Ti₃Ru₂Fe (P4/mmm, no. 123), at a pressure of 6 GPa; DFT (PBEsol); density of states within about 0.2 eV of the Fermi level: 0.323 states/eV per atom
Au₅Sn (P2/m, no. 10); HSE12 (remark: doubtful); density of states within about 0.2 eV of the Fermi level: 0.252 states/eV per atom